Computed values

With DFT (PBEsol), we obtain for Bi_Sb in rhombohedral Mn2Pd4SnSb (space group R-3m) (1/4 substitution) a substitution energy E_sub of 0.65 eV.

With r2SCAN meta-GGA, we obtain for In3Ga4As7 (space group R3) a lattice parameter along the a axis of 10.94 Å and a c lattice constant of 10.15 Å.

Calculations on tetragonal Nb4W5 (space group I4/mmm) with DFT-LDA yield an electronic DOS in a window of about ±0.2 eV centered on the Fermi energy of 0.571 states/eV per atom.

Calculations on a (100) slab of Pt4Ni5 (slab thickness ca. 8 Å, Miller indices {110} in the underlying cubic lattice, Co substitution at the outermost Ni positions) with optPBE-vdW yield a net spin moment of 0.82 Bohr magnetons per atom.

With WC, we obtain for a (001) slab of Hf2Ta3 (t_film ≈ 9 Å, surface ∥ parent {433}_cubic) an electronic DOS in a window of about ±0.2 eV centered on the Fermi energy of 1.188 states/eV per atom.

With r2SCAN meta-GGA, we obtain for Ge_Pt[0] (5-fold site) in tetragonal La2Pt3InGe4 (space group P-4m2) (30 atoms/cell) an electronic DOS in a window of about ±0.4 eV centered on the Fermi energy of 0.278 states/eV per atom.

With OFR2, we obtain for a neutral Np vacancy in NpN (space group Fm-3m) (32-atom cell) an electronic DOS in a window of about ±0.4 eV centered on the Fermi energy of 1.712 states/eV per atom, a spin polarisation in the vicinity of the Fermi level of 64.71 % and a maximum local spin moment of 2.914 μB.

Calculations on an isolated sheet of monoclinic YFeF6 (space group C2/m) (1 monolayer) with HISS yield a calculated energy gap of 6.47 eV.

Calculations on monoclinic RhNi2Pt2 (space group C2/m) with MACE-MPA-0 (machine-learned potential) yield an enthalpy of formation of -0.04 eV atom⁻¹.

With HSE06 hybrid DFT, we obtain for a (001)-oriented orthorhombic Cs2IrOCl5 surface (space group Cmcm) (4.3 Å slab) a surface formation energy of 0.08 J m⁻².

With PET-MAD-S 1.6 (machine-learned potential), we obtain for cubic Hf2MoPd (space group Fm-3m) a lowest ω_opt(Γ) (< 0 if imaginary) of 137.3 cm⁻¹.

Calculations on orthorhombic La6Ru6Zn2Cd (space group Immm) with BEEF-vdW (remark: doubtful: it includes the strain energy of another functional's geometry) yield an enthalpy of formation of -0.26 eV atom⁻¹.

With optB88-vdW, we obtain for a neutral Mg-on-Sc antisite in MgSc2Hf (space group P4/mmm) (48-atom cell, from the pure elements) (remark: doubtful: it includes the strain energy of another functional's geometry) an E_f of 0.12 eV.

With HSE06 hybrid DFT, we obtain for Sn_Pt in Cr3Si-type V3Pt (1/8 substitution) a substitution energy E_sub of 1.51 eV.

Calculations on V_W[0] (site 1 of 2) in orthorhombic TaW3Mo4 (space group Pmmm) (32-atom cell, chemical potentials of the pure elements) with OFR2 (remark: doubtful: it includes the strain energy of another functional's geometry) yield an E_f of 3.75 eV.

Calculations on cubic Mg3Cd5Si4 (space group P-43m) with r2SCAN meta-GGA yield an optical reflectance for 589 nm light of 52.91 %, a 589 nm extinction coefficient of 2.244 and a 193 nm extinction coefficient of 2.073.

Calculations on Pt_Hf[0] in trigonal Mg2HfPt3 (space group P-3m1) (36 atoms/cell) with r2SCAN+SOC yield an electronic DOS in a window of about ±0.4 eV centered on the Fermi energy of 0.434 states/eV per atom.

Calculations on Pb_In in cubic InFeF3 (space group Pm-3m) (1/8 substitution) with HSE06 hybrid DFT yield a net spin magnetisation per cell of 31.76 μB and a maximum local spin moment of 3.751 μB.

Calculations on hexagonal TiNbAlN (space group P-6m2) with HSE06 hybrid DFT yield a calculated energy gap of 0.00 eV.

Calculations on AgLaO2 (space group R-3m) with HSE06 hybrid DFT yield a calculated energy gap of 4.20 eV.

Calculations on a (11-20)-oriented rhombohedral SrAg2Zn surface (space group R-3m) (9.1 Å slab) with BEEF-vdW yield a calculated energy gap of 0.00 eV.

Calculations on V_Si[0] (site 1 of 3) in orthorhombic TiSi3O8 (space group Pmmm) (36 atoms/cell) with DD-RSH-CAM yield a calculated E_LUMO − E_HOMO of 3.074 eV, a net spin magnetisation per cell of 4 μB and a maximum local spin moment of 0.742 μB.

Calculations on the (110) surface of CsLiSeO4 (space group F-43m) (11.5 Å film) with r2SCAN meta-GGA yield a calculated energy gap of 4.64 eV.

With r2SCAN meta-GGA, we obtain for Te_Ga in zinc-blende GaSb (1/16 substitution) (remark: doubtful) a substitution energy E_sub of 2.56 eV.